wz-ZnO with a cation-site Mg concentration of 50%, relaxed lattice parameters and positions (zero stress), one Zn₂₄Mg₂₄O₄₈ SQS, no configurational averaging by DFT (LDA) (remark: not checked against measurements) → static k value perpendicular to the c-axis at fixed strain 6.93, static dielectric constant along c at fixed strain 7.97
magnesium- and zirconium-codoped wurtzite GaN, with 4.17% and 4.17% of cation sites occupied, respectively, relaxed lattice parameters and positions (zero stress), one Ga₄₄Mg₂Zr₂N₄₈ SQS, no configurational averaging by DFT (LDA) (remark: not checked against measurements) → static k value perpendicular to the c-axis at fixed strain 10.01, static dielectric constant along c at fixed strain 11.33
wurtzite AlN with Gd on 33.3% of the cation sites, (0001) film at -3% biaxial strain, one quasi-random Al32Gd16N48 cell by DFT-PBEsol (remark: not checked against measurements) → static k value perpendicular to the c-axis at fixed strain 11.67, static dielectric constant along c at fixed strain 13.14
wz-AlN with a cation-site B concentration of 6.25%, relaxed lattice parameters and positions (zero stress), one Al₄₅B₃N₄₈ SQS, no configurational averaging by DFT (LDA) → static k value perpendicular to the c-axis at fixed strain 8.31, static dielectric constant along c at fixed strain 9.76
wz-GaN with a cation-site In concentration of 25%, relaxed lattice parameters and positions (zero stress), one Ga₃₆In₁₂N₄₈ SQS, no configurational averaging by r2SCAN+rVV10 (remark: not checked against measurements) → static k value perpendicular to the c-axis at fixed strain 10.39, static dielectric constant along c at fixed strain 11.53
zinc- and titanium-codoped wurtzite Al₀.₇₅Sc₀.₂₅N, with 8.33% and 8.33% of cation sites occupied, respectively, relaxed lattice parameters and positions (zero stress), one Al₂₈Sc₁₂Ti₄Zn₄N₄₈ SQS, no configurational averaging by DFT (r2SCAN) → static k value perpendicular to the c-axis at fixed strain 10.13, static dielectric constant along c at fixed strain 14.08
wurtzite BeO with Zn on 33.3% of the cation sites, stress-free, one quasi-random Be32Zn16O48 cell by hybrid DFT (HSE06) (remark: not checked against measurements) → static k value perpendicular to the c-axis at fixed strain 8.14, static dielectric constant along c at fixed strain 9.05, ordinary component of the high-frequency dielectric tensor, E ⊥ c 3.23, ε∞,∥ 3.30
wurtzite AlN with Zn on 4.17% of the cation sites and Si on 4.17% of the cation sites, stress-free, one quasi-random Al44Zn2Si2N48 cell by r2SCAN+rVV10 → static k value perpendicular to the c-axis at fixed strain 7.91, static dielectric constant along c at fixed strain 9.29
magnesium- and tantalum-codoped wurtzite GaN, with 25% and 12.5% of cation sites occupied, respectively, relaxed lattice parameters and positions (zero stress), one Ga₃₀Mg₁₂Ta₆N₄₈ SQS, no configurational averaging by DFT-PBEsol (remark: not checked against measurements) → static k value perpendicular to the c-axis at fixed strain 10.97, static dielectric constant along c at fixed strain 12.83
wz-GaN with a cation-site Fe concentration of 25%, relaxed lattice parameters and positions (zero stress), one Ga₃₆Fe₁₂N₄₈ SQS, no configurational averaging by r2SCAN+rVV10 (remark: not checked against measurements; the gap is narrow, which makes responses unsure; an electronic state is unsure) → static k value perpendicular to the c-axis at fixed strain 10.96, static dielectric constant along c at fixed strain 12.34
wurtzite Al0.67Sc0.33N with Be on 12.5% of the cation sites and compensating vacancies on 4.17% of the N sites, stress-free, one quasi-random Al26Sc16Be6N46 cell by hybrid DFT (HSE06) → static k value perpendicular to the c-axis at fixed strain 9.54, static dielectric constant along c at fixed strain 15.06
lithium- and niobium-codoped wurtzite GaN, with 8.33% and 8.33% of cation sites occupied, respectively, relaxed lattice parameters and positions (zero stress), one Ga₄₀Li₄Nb₄N₄₈ SQS, no configurational averaging by DFT (r2SCAN) (remark: not checked against measurements) → static k value perpendicular to the c-axis at fixed strain 11.22, static dielectric constant along c at fixed strain 16.29